tetragonal KLiIn2Br8 in I-4m2, no. 119 was studied in r2SCAN+rVV10, where its mean Bader charge on potassium atoms equals 0.85 e, its mean Bader charge on lithium atoms equals 0.95 e, its mean Bader charge on indium atoms equals 1.47 e and its mean Bader charge on bromine atoms equals -0.59 e.
Within r2SCAN meta-GGA, tetragonal Ba2CuN2 in I4/mmm, no. 139 is found to have a mean Bader charge on barium atoms of 1.37 e, a mean Bader charge on copper atoms of 0.27 e and a mean Bader charge on nitrogen atoms of -1.51 e.
Within r2SCAN+U, SrV2O(PO4)2 in Pnma is found to have a mean Bader charge on strontium atoms of 1.70 e, a mean Bader charge on vanadium atoms of 2.01 e, a mean Bader charge on phosphorus atoms of 3.89 e and a mean Bader charge on oxygen atoms of -1.50 e.
Within r2SCAN meta-GGA, tetragonal Ba2AgIn4Ga3 in P-4m2, no. 115 is found to have a mean Bader charge on barium atoms of 1.24 e, a mean Bader charge on silver atoms of -0.54 e, a mean Bader charge on indium atoms of -0.15 e and a mean Bader charge on gallium atoms of -0.45 e.
orthorhombic BaNi2Ga2 in Fddd, no. 70 was studied in r2SCAN meta-GGA, where its mean Bader charge on barium atoms equals 1.27 e, its mean Bader charge on nickel atoms equals -0.51 e and its mean Bader charge on gallium atoms equals -0.12 e.
Within r2SCAN meta-GGA, cubic LaCu12Be in Fm-3c, no. 226 is found to have a mean Bader charge on lanthanum atoms of 1.65 e, a mean Bader charge on copper atoms of -0.26 e and a mean Bader charge on beryllium atoms of 1.44 e.
orthorhombic Y2ThSi4 in Immm, no. 71 was studied in r2SCAN meta-GGA, where its mean Bader charge on yttrium atoms equals 1.52 e, its mean Bader charge on thorium atoms equals 1.58 e and its mean Bader charge on silicon atoms equals -1.16 e.
tetragonal CaTi2Rh3 in P4/mmm, no. 123 was studied in r2SCAN meta-GGA, where its mean Bader charge on calcium atoms equals 1.26 e, its mean Bader charge on titanium atoms equals 1.50 e and its mean Bader charge on rhodium atoms equals -1.42 e.
orthorhombic BaCaNi3Ge2 in Pmma, no. 51 was studied in r2SCAN meta-GGA, where its mean Bader charge on barium atoms equals 1.15 e, its mean Bader charge on calcium atoms equals 1.33 e, its mean Bader charge on nickel atoms equals -0.39 e and its mean Bader charge on germanium atoms equals -0.66 e.
tetragonal AcRuIrGe2 in I-4m2, no. 119 was studied in r2SCAN meta-GGA, where its mean Bader charge on actinium atoms equals 1.75 e, its mean Bader charge on ruthenium atoms equals -0.50 e, its mean Bader charge on iridium atoms equals -1.05 e and its mean Bader charge on germanium atoms equals -0.10 e.
Within r2SCAN meta-GGA, rhombohedral Ba3Au4 in R-3, no. 148 is found to have a mean Bader charge on barium atoms of 1.30 e and a mean Bader charge on gold atoms of -0.97 e.
monoclinic La8PtZn2 in C2/m, no. 12 was studied in r2SCAN meta-GGA, where its mean Bader charge on lanthanum atoms equals 0.69 e, its mean Bader charge on platinum atoms equals -2.30 e and its mean Bader charge on zinc atoms equals -1.60 e.
hexagonal Pu5Pb4 in P6_3/mcm, no. 193 was studied in r2SCAN meta-GGA, where its mean Bader charge on plutonium atoms equals 0.94 e and its mean Bader charge on lead atoms equals -1.17 e.
Within r2SCAN+U, monoclinic Cs3Np2OCl10 in C2/m, no. 12 is found to have a mean Bader charge on cesium atoms of 0.90 e, a mean Bader charge on neptunium atoms of 2.46 e, a mean Bader charge on oxygen atoms of -1.03 e and a mean Bader charge on chlorine atoms of -0.66 e.
Within r2SCAN meta-GGA, Nb4C3S in P63/mmc is found to have a mean Bader charge on niobium atoms of 1.70 e, a mean Bader charge on carbon atoms of -1.85 e and a mean Bader charge on sulfur atoms of -1.25 e.
ZrPdCu2 in Cmcm was studied in r2SCAN meta-GGA, where its mean Bader charge on zirconium atoms equals 1.66 e, its mean Bader charge on palladium atoms equals -0.90 e and its mean Bader charge on copper atoms equals -0.38 e.
Within r2SCAN meta-GGA, orthorhombic MnAl2 in Cmmm, no. 65 is found to have a mean Bader charge on manganese atoms of -0.59 e and a mean Bader charge on aluminum atoms of 0.30 e.
BaIrZn3 in P4/nmm was studied in r2SCAN meta-GGA, where its mean Bader charge on barium atoms equals 1.32 e, its mean Bader charge on iridium atoms equals -1.39 e and its mean Bader charge on zinc atoms equals 0.03 e.
monoclinic Pd5P2 in C2/c, no. 15 was studied in r2SCAN meta-GGA, where its mean Bader charge on palladium atoms equals -0.01 e and its mean Bader charge on phosphorus atoms equals 0.02 e.
orthorhombic Ca2Pd2As in Immm, no. 71 was studied in r2SCAN meta-GGA, where its mean Bader charge on calcium atoms equals 1.38 e, its mean Bader charge on palladium atoms equals -0.92 e and its mean Bader charge on arsenic atoms equals -0.93 e.
C10H16N4Se3 in P21 was studied in r2SCAN+rVV10, where its mean Bader charge on carbon atoms equals 0.41 e, its mean Bader charge on hydrogen atoms equals 0.04 e, its mean Bader charge on nitrogen atoms equals -1.29 e and its mean Bader charge on selenium atoms equals 0.15 e.
Within r2SCAN meta-GGA, tetragonal Pt9Ga2Sn in P4/mmm, no. 123 is found to have a mean Bader charge on platinum atoms of -0.36 e, a mean Bader charge on gallium atoms of 0.99 e and a mean Bader charge on tin atoms of 1.24 e.
Within r2SCAN+U, triclinic Ag2Co3(P2O7)2 in P-1, no. 2 is found to have a mean Bader charge on silver atoms of 0.73 e, a mean Bader charge on cobalt atoms of 1.51 e, a mean Bader charge on phosphorus atoms of 3.88 e and a mean Bader charge on oxygen atoms of -1.53 e.
Within r2SCAN meta-GGA, tetragonal CaLa2Pd4Sb3 in P-4m2, no. 115 is found to have a mean Bader charge on calcium atoms of 1.31 e, a mean Bader charge on lanthanum atoms of 1.58 e, a mean Bader charge on palladium atoms of -0.81 e and a mean Bader charge on antimony atoms of -0.40 e.
Within r2SCAN meta-GGA, orthorhombic Y2Pd5Zn5 in Pmmm, no. 47 is found to have a mean Bader charge on yttrium atoms of 1.79 e, a mean Bader charge on palladium atoms of -0.79 e and a mean Bader charge on zinc atoms of 0.07 e.
monoclinic Rb2SrCl6 in C2/m, no. 12 was studied in r2SCAN+rVV10, where its mean Bader charge on rubidium atoms equals 0.86 e, its mean Bader charge on strontium atoms equals 1.64 e and its mean Bader charge on chlorine atoms equals -0.56 e.
orthorhombic GdCl3 in Cmcm, no. 63 was studied in r2SCAN+rVV10, where its mean Bader charge on gadolinium atoms equals 2.11 e and its mean Bader charge on chlorine atoms equals -0.70 e.
Within r2SCAN meta-GGA, cubic Fe17Ni12 in I-43m, no. 217 is found to have a mean Bader charge on iron atoms of 0.27 e and a mean Bader charge on nickel atoms of -0.39 e.
tetragonal CuScTeO6 in P4_2nm, no. 102 was studied in r2SCAN meta-GGA, where its mean Bader charge on copper atoms equals 1.53 e, its mean Bader charge on scandium atoms equals 2.15 e, its mean Bader charge on tellurium atoms equals 3.45 e and its mean Bader charge on oxygen atoms equals -1.19 e.
Na2AgYBr6 in R3 was studied in r2SCAN+rVV10, where its mean Bader charge on sodium atoms equals 0.87 e, its mean Bader charge on silver atoms equals 0.56 e, its mean Bader charge on yttrium atoms equals 2.09 e and its mean Bader charge on bromine atoms equals -0.73 e.
monoclinic AgZn8Ga2 in C2/m, no. 12 was studied in r2SCAN meta-GGA, where its mean Bader charge on silver atoms equals -0.43 e, its mean Bader charge on zinc atoms equals 0.10 e and its mean Bader charge on gallium atoms equals -0.19 e.
Within r2SCAN meta-GGA, cubic PbZrF6 in Fm-3m, no. 225 is found to have a mean Bader charge on lead atoms of 1.70 e, a mean Bader charge on zirconium atoms of 2.90 e and a mean Bader charge on fluorine atoms of -0.77 e.